First-principles data

## orthorhombic HgLuV (Fmm2), (010) plane strained biaxially by -1%
GGA-PBE results
largest atomic spin magnetic moment: 2.547 μB